Q: What does SevenNet-l3i5 (machine-learned potential) give for a neutral O monovacancy (site 1 of 4) in YNbO4 (yttrium orthoniobate) (P2_1, no. 4) (relative to the pure elements, supercell of 24 atoms)?
A: The E_f is 4.66 eV.

Task: estimate the DFT-LDA result for a neutral Bi monovacancy in YPtBi (yttrium platinum bismuth) (F-43m, no. 216) (relative to the pure elements, supercell of 24 atoms).
Answer: E_f 3.58 eV

Q: What does DFT (PBE) give for a neutral O monovacancy in PbMoO4 (lead molybdenum oxide) (C2/c, no. 15) (relative to the pure elements, supercell of 24 atoms) (remark: doubtful: it includes the strain energy of another functional's geometry)?
A: The E_f is 5.12 eV.

Task: estimate the DFT-LDA result for a neutral Li monovacancy in CLi (Immm, no. 71) (32-atom cell, C-rich growth conditions) (remark: doubtful: it includes the strain energy of another functional's geometry).
Answer: E_f 4.86 eV

Task: estimate the r2SCAN meta-GGA result for a neutral Ni vacancy in RuCoNi2Si8 (P4/mmm) (24-atom cell, from the pure elements) (remark: doubtful: it includes the strain energy of another functional's geometry).
Answer: E_f 2.47 eV

Task: estimate the revPBE+D3 result for a neutral Hg interstitial in Hg4S2SeTe (P-4m2, no. 115) (relative to the pure elements, supercell of 32 atoms) (remark: doubtful: it includes the strain energy of another functional's geometry).
Answer: E_f 0.82 eV

Task: estimate the DFT-LDA result for a neutral Li interstitial defect in Se6Sn2Ti (P-3m1, no. 164) (relative to the pure elements, supercell of 36 atoms) (remark: doubtful: it includes the strain energy of another functional's geometry).
Answer: E_f -1.95 eV

Task: estimate the DFT (PBE) result for a neutral Cs monovacancy in AuCsSe (Cmcm, no. 63) (relative to the pure elements, supercell of 24 atoms).
Answer: E_f 2.53 eV

Q: What does PET-OMat-S (machine-learned potential) give for a neutral Ga vacancy in In2GaSb3 (P3m1) (24-atom cell, from the pure elements)?
A: The E_f is 1.94 eV.

Q: What does DFT (PBEsol) give for a neutral As interstitial in Al5As7GaIn (P1, no. 1) (relative to the pure elements, supercell of 28 atoms) (remark: doubtful: it includes the strain energy of another functional's geometry)?
A: The E_f is 2.83 eV.

Q: What does rSCAN give for a neutral Si-on-Sn antisite in Sn2GeSiO8 (C2/m) (36-atom cell, from the pure elements) (remark: doubtful: it includes the strain energy of another functional's geometry)?
A: The E_f is -2.25 eV.

Task: estimate the MACE-MPA-0 (machine-learned potential) result for a neutral Y monovacancy (site 3 of 3) in InN8Sc4Y3 (Pm, no. 6) (relative to the pure elements, supercell of 32 atoms).
Answer: E_f 7.08 eV

Task: estimate the DFT (PBE) result for a neutral Si monovacancy (site 2 of 3) in C5Si3V2 (P3m1, no. 156) (relative to the pure elements, supercell of 40 atoms).
Answer: E_f 5.75 eV

Task: estimate the PET-OMat-S (machine-learned potential) result for a neutral Ga-on-P antisite defect (next to 1 Al and 3 Ga) in AlGaInP3 (P3m1, no. 156) (relative to the pure elements, supercell of 24 atoms).
Answer: E_f 2.41 eV

Q: What does AM05 give for a neutral O interstitial in zinc-blende GaBi (F-43m) (32-atom cell, Ga-rich) (remark: doubtful: it includes the strain energy of another functional's geometry)?
A: The E_f is -0.89 eV.

Task: estimate the TPSS result for a neutral S monovacancy in CdPbSSe (R3m, no. 160) (relative to the pure elements, supercell of 28 atoms) (remark: doubtful: it includes the strain energy of another functional's geometry).
Answer: E_f 2.20 eV

Task: estimate the r2SCAN meta-GGA result for a neutral Cu interstitial defect in zinc-blende boron antimonide (32-atom cell, B-rich growth conditions).
Answer: E_f 3.01 eV

Q: What does DFT (PBEsol) give for a neutral O vacancy (site 3 of 4) in ZnSiO3 (Imm2) (30-atom cell, from the pure elements) (remark: doubtful)?
A: The E_f is 6.11 eV.

Q: What does r²SCAN+D3(BJ) give for a neutral In monovacancy (next to 1 As and 3 Sb) in AsIn5P2Sb2 (Cm, no. 8) (relative to the pure elements, supercell of 30 atoms) (remark: doubtful: it includes the strain energy of another functional's geometry)?
A: The E_f is 2.33 eV.

Task: estimate the rev-vdW-DF2 result for a neutral B interstitial defect in Al2NbRu3 (Cmmm, no. 65) (relative to the pure elements, supercell of 24 atoms) (remark: doubtful: it includes the strain energy of another functional's geometry).
Answer: E_f 1.72 eV

Task: estimate the PET-OMat-S+D3(BJ) (machine-learned potential) result for a neutral S monovacancy (site 10 of 12) in Ca4Hf3S12Zr (Pm, no. 6) (relative to the pure elements, supercell of 40 atoms).
Answer: E_f 3.71 eV

Task: estimate the DFT (PBEsol) result for a neutral P-on-I antisite in CdHgPI (Pmm2) (32-atom cell, from the pure elements).
Answer: E_f 2.90 eV

Q: What does DFT-LDA give for a neutral In monovacancy in AlHgInS2Se2 (C2, no. 5) (relative to the pure elements, supercell of 35 atoms) (remark: doubtful: it includes the strain energy of another functional's geometry)?
A: The E_f is 3.66 eV.

Q: What does optB88-vdW give for a neutral S interstitial in NbS2 (niobium(IV) sulfide) (P6_3/mmc, no. 194) (24-atom cell, S-rich growth conditions) (remark: doubtful: it includes the strain energy of another functional's geometry)?
A: The E_f is 2.08 eV.